First-principles data

We ran r2SCAN on YZrZn4 (space group Pmmm) and found that its plasma frequency is 4.21 eV, its rms Fermi velocity is 4.28 ×10⁵ m/s, its resistivity times mean free path is 12.8 ×10⁻¹⁶ Ω m², its lowest plasma frequency is 3.58 eV, its highest plasma frequency is 5.03 eV and its resistivity times mean free path along best axis is 9.04 ×10⁻¹⁶ Ω m².

We ran r2SCAN on Na9 Sn4 (space group P6<sub>3</sub>/mmc, hexagonal) and found that its plasma frequency is 2.75 eV, its rms Fermi velocity is 5.18 ×10⁵ m/s, its resistivity times mean free path is 34.9 ×10⁻¹⁶ Ω m², its lowest plasma frequency is 1.46 eV, its highest plasma frequency is 3.21 eV and its resistivity times mean free path along best axis is 26.1 ×10⁻¹⁶ Ω m².

We ran r2SCAN+rVV10 on LaAg2Bi2 (space group Cmcm) and found that its plasma frequency is 4.30 eV, its rms Fermi velocity is 8.55 ×10⁵ m/s, its resistivity times mean free path is 24.6 ×10⁻¹⁶ Ω m², its lowest plasma frequency is 1.89 eV, its highest plasma frequency is 5.35 eV and its resistivity times mean free path along best axis is 16.5 ×10⁻¹⁶ Ω m².

We ran r2SCAN on Co2 Ga1 Sc1 (space group P4/mmm, tetragonal) and found that its plasma frequency is 0.75 eV, its rms Fermi velocity is 2.80 ×10⁵ m/s, its resistivity times mean free path is 276 ×10⁻¹⁶ Ω m², its lowest plasma frequency is 0.75 eV, its highest plasma frequency is 0.77 eV and its resistivity times mean free path along best axis is 256 ×10⁻¹⁶ Ω m².

When Au4 Cu1 Sn2 Sr1 (space group R-3m, rhombohedral) is calculated with r2SCAN, the plasma frequency is 4.93 eV, the rms Fermi velocity is 8.81 ×10⁵ m/s, the resistivity times mean free path is 18.7 ×10⁻¹⁶ Ω m², the lowest plasma frequency is 1.74 eV, the highest plasma frequency is 5.91 eV and the resistivity times mean free path along best axis is 13.2 ×10⁻¹⁶ Ω m².

We ran r2SCAN on Mg3 Ni6 Si5 (space group Pmmn, orthorhombic) and found that its plasma frequency is 3.61 eV, its rms Fermi velocity is 3.65 ×10⁵ m/s, its resistivity times mean free path is 15.1 ×10⁻¹⁶ Ω m², its lowest plasma frequency is 2.75 eV, its highest plasma frequency is 4.74 eV and its resistivity times mean free path along best axis is 9.35 ×10⁻¹⁶ Ω m².

We ran r2SCAN on Mn1 Pd5 Zn2 (space group I4/mmm, tetragonal) and found that its plasma frequency is 3.78 eV, its rms Fermi velocity is 6.51 ×10⁵ m/s, its resistivity times mean free path is 25.2 ×10⁻¹⁶ Ω m², its lowest plasma frequency is 3.29 eV, its highest plasma frequency is 4.01 eV and its resistivity times mean free path along best axis is 22.6 ×10⁻¹⁶ Ω m².

We ran r2SCAN on Ag5 In2 (space group C2/c, monoclinic) and found that its plasma frequency is 6.38 eV, its rms Fermi velocity is 10.2 ×10⁵ m/s, its resistivity times mean free path is 13.1 ×10⁻¹⁶ Ω m², its lowest plasma frequency is 6.04 eV, its highest plasma frequency is 6.83 eV and its resistivity times mean free path along best axis is 12.2 ×10⁻¹⁶ Ω m².

We ran r2SCAN on Ag6Ga5Al (space group C2/m) and found that its plasma frequency is 8.00 eV, its rms Fermi velocity is 11.5 ×10⁵ m/s, its resistivity times mean free path is 9.20 ×10⁻¹⁶ Ω m², its lowest plasma frequency is 6.89 eV, its highest plasma frequency is 8.51 eV and its resistivity times mean free path along best axis is 7.87 ×10⁻¹⁶ Ω m².

We ran r2SCAN on Ni3 Zr7 (space group P6<sub>3</sub>mc, hexagonal) and found that its plasma frequency is 1.48 eV, its rms Fermi velocity is 1.21 ×10⁵ m/s, its resistivity times mean free path is 30.0 ×10⁻¹⁶ Ω m², its lowest plasma frequency is 1.43 eV, its highest plasma frequency is 1.50 eV and its resistivity times mean free path along best axis is 29.0 ×10⁻¹⁶ Ω m².

When Au1 La1 Pt1 (space group Pmma, orthorhombic) is calculated with r2SCAN, the plasma frequency is 3.29 eV, the rms Fermi velocity is 4.95 ×10⁵ m/s, the resistivity times mean free path is 23.6 ×10⁻¹⁶ Ω m², the lowest plasma frequency is 3.22 eV, the highest plasma frequency is 3.40 eV and the resistivity times mean free path along best axis is 22.2 ×10⁻¹⁶ Ω m².

We ran r2SCAN on Ba2Zn4SnSi3 (space group P4mm) and found that its plasma frequency is 3.28 eV, its rms Fermi velocity is 7.48 ×10⁵ m/s, its resistivity times mean free path is 36.4 ×10⁻¹⁶ Ω m², its lowest plasma frequency is 2.30 eV, its highest plasma frequency is 3.68 eV and its resistivity times mean free path along best axis is 30.4 ×10⁻¹⁶ Ω m².

When CaLaMg4 (space group Imm2) is calculated with r2SCAN, the plasma frequency is 3.33 eV, the rms Fermi velocity is 3.53 ×10⁵ m/s, the resistivity times mean free path is 17.1 ×10⁻¹⁶ Ω m², the lowest plasma frequency is 2.78 eV, the highest plasma frequency is 3.61 eV and the resistivity times mean free path along best axis is 14.6 ×10⁻¹⁶ Ω m².

We ran r2SCAN on Sc2NiIr3Si4 (space group P-4m2) and found that its plasma frequency is 3.86 eV, its rms Fermi velocity is 4.85 ×10⁵ m/s, its resistivity times mean free path is 16.8 ×10⁻¹⁶ Ω m², its lowest plasma frequency is 2.46 eV, its highest plasma frequency is 4.40 eV and its resistivity times mean free path along best axis is 12.8 ×10⁻¹⁶ Ω m².

When CuSnSbS4 (space group Imma) is calculated with r2SCAN, the plasma frequency is 1.33 eV, the rms Fermi velocity is 2.65 ×10⁵ m/s, the resistivity times mean free path is 83.3 ×10⁻¹⁶ Ω m², the lowest plasma frequency is 1.27 eV, the highest plasma frequency is 1.36 eV and the resistivity times mean free path along best axis is 78.0 ×10⁻¹⁶ Ω m².

We ran r2SCAN on Ge3 Pt1 Sr2 (space group Pmm2, orthorhombic) and found that its plasma frequency is 3.33 eV, its rms Fermi velocity is 5.74 ×10⁵ m/s, its resistivity times mean free path is 26.5 ×10⁻¹⁶ Ω m², its lowest plasma frequency is 2.66 eV, its highest plasma frequency is 3.95 eV and its resistivity times mean free path along best axis is 20.6 ×10⁻¹⁶ Ω m².

We ran r2SCAN on Co2 Ni1 Sc4 (space group R-3m, rhombohedral) and found that its plasma frequency is 3.44 eV, its rms Fermi velocity is 3.74 ×10⁵ m/s, its resistivity times mean free path is 16.3 ×10⁻¹⁶ Ω m², its lowest plasma frequency is 3.42 eV, its highest plasma frequency is 3.47 eV and its resistivity times mean free path along best axis is 16.1 ×10⁻¹⁶ Ω m².

We ran r2SCAN on Ir1 Mn4 Ti5 (space group P4/mmm, tetragonal) and found that its plasma frequency is 3.41 eV, its rms Fermi velocity is 3.01 ×10⁵ m/s, its resistivity times mean free path is 14.4 ×10⁻¹⁶ Ω m², its lowest plasma frequency is 1.73 eV, its highest plasma frequency is 4.00 eV and its resistivity times mean free path along best axis is 10.5 ×10⁻¹⁶ Ω m².

We ran r2SCAN on Hf3 Sn1 (space group Pm-3m, cubic) and found that its plasma frequency is 3.61 eV, its rms Fermi velocity is 4.20 ×10⁵ m/s and its resistivity times mean free path is 16.3 ×10⁻¹⁶ Ω m².

We ran r2SCAN on PtCu4Ga (space group P-3m1) and found that its plasma frequency is 7.21 eV, its rms Fermi velocity is 8.95 ×10⁵ m/s, its resistivity times mean free path is 8.59 ×10⁻¹⁶ Ω m², its lowest plasma frequency is 7.03 eV, its highest plasma frequency is 7.54 eV and its resistivity times mean free path along best axis is 8.26 ×10⁻¹⁶ Ω m².

When Bi3 Sb2 Sc6 Te1 (space group C2/m, monoclinic) is calculated with r2SCAN+rVV10, the plasma frequency is 3.03 eV, the rms Fermi velocity is 5.97 ×10⁵ m/s, the resistivity times mean free path is 32.8 ×10⁻¹⁶ Ω m², the lowest plasma frequency is 2.88 eV, the highest plasma frequency is 3.12 eV and the resistivity times mean free path along best axis is 30.6 ×10⁻¹⁶ Ω m².

When Ge2 Pd1 Rh1 Y1 (space group P4/nmm, tetragonal) is calculated with r2SCAN, the plasma frequency is 4.52 eV, the rms Fermi velocity is 6.20 ×10⁵ m/s, the resistivity times mean free path is 15.4 ×10⁻¹⁶ Ω m², the lowest plasma frequency is 3.49 eV, the highest plasma frequency is 4.96 eV and the resistivity times mean free path along best axis is 12.7 ×10⁻¹⁶ Ω m².

When filled skutterudite NdOs<sub>4</sub>As<sub>12</sub> is calculated with r2SCAN, the plasma frequency is 2.11 eV, the rms Fermi velocity is 2.46 ×10⁵ m/s and the resistivity times mean free path is 31.5 ×10⁻¹⁶ Ω m².

We ran r2SCAN on C1 Fe3 Ga1 (space group R-3m, rhombohedral) and found that its plasma frequency is 1.72 eV, its rms Fermi velocity is 1.74 ×10⁵ m/s, its resistivity times mean free path is 31.9 ×10⁻¹⁶ Ω m², its lowest plasma frequency is 1.71 eV, its highest plasma frequency is 1.74 eV and its resistivity times mean free path along best axis is 31.8 ×10⁻¹⁶ Ω m².

We ran r2SCAN on ScMnRh6 (space group P4/mmm) and found that its plasma frequency is 4.01 eV, its rms Fermi velocity is 3.39 ×10⁵ m/s, its resistivity times mean free path is 11.6 ×10⁻¹⁶ Ω m², its lowest plasma frequency is 3.91 eV, its highest plasma frequency is 4.06 eV and its resistivity times mean free path along best axis is 11.4 ×10⁻¹⁶ Ω m².

When Cu1 Ir1 O4 Zn1 (space group Imma, orthorhombic) is calculated with r2SCAN+U, the plasma frequency is 0.49 eV, the rms Fermi velocity is 1.36 ×10⁵ m/s, the resistivity times mean free path is 308 ×10⁻¹⁶ Ω m², the lowest plasma frequency is 0.17 eV, the highest plasma frequency is 0.80 eV and the resistivity times mean free path along best axis is 129 ×10⁻¹⁶ Ω m².

We ran r2SCAN on B2 Ca1 Rh3 (space group P6/mmm, hexagonal) and found that its plasma frequency is 3.82 eV, its rms Fermi velocity is 6.49 ×10⁵ m/s, its resistivity times mean free path is 22.7 ×10⁻¹⁶ Ω m², its lowest plasma frequency is 3.42 eV, its highest plasma frequency is 4.51 eV and its resistivity times mean free path along best axis is 16.6 ×10⁻¹⁶ Ω m².

When Fe4Rh5Au (space group P4/mmm) is calculated with r2SCAN, the plasma frequency is 5.02 eV, the rms Fermi velocity is 5.42 ×10⁵ m/s, the resistivity times mean free path is 14.7 ×10⁻¹⁶ Ω m², the lowest plasma frequency is 4.21 eV, the highest plasma frequency is 5.38 eV and the resistivity times mean free path along best axis is 11.9 ×10⁻¹⁶ Ω m².

We ran r2SCAN on YGa3Al2 (space group C2/c) and found that its plasma frequency is 4.69 eV, its rms Fermi velocity is 8.11 ×10⁵ m/s, its resistivity times mean free path is 19.4 ×10⁻¹⁶ Ω m², its lowest plasma frequency is 4.11 eV, its highest plasma frequency is 5.11 eV and its resistivity times mean free path along best axis is 16.4 ×10⁻¹⁶ Ω m².

When C1 N1 Sn1 Y3 (space group P-3m1, trigonal) is calculated with r2SCAN, the plasma frequency is 3.59 eV, the rms Fermi velocity is 5.60 ×10⁵ m/s, the resistivity times mean free path is 26.0 ×10⁻¹⁶ Ω m², the lowest plasma frequency is 0.32 eV, the highest plasma frequency is 4.39 eV and the resistivity times mean free path along best axis is 17.4 ×10⁻¹⁶ Ω m².

When Al1 Pt2 Rh1 (space group Cmmm, orthorhombic) is calculated with r2SCAN, the plasma frequency is 6.09 eV, the rms Fermi velocity is 5.60 ×10⁵ m/s, the resistivity times mean free path is 7.82 ×10⁻¹⁶ Ω m², the lowest plasma frequency is 5.25 eV, the highest plasma frequency is 7.13 eV and the resistivity times mean free path along best axis is 5.82 ×10⁻¹⁶ Ω m².

When C15 HfNi<sub>2</sub> is calculated with r2SCAN, the plasma frequency is 3.11 eV, the rms Fermi velocity is 2.96 ×10⁵ m/s and the resistivity times mean free path is 15.7 ×10⁻¹⁶ Ω m².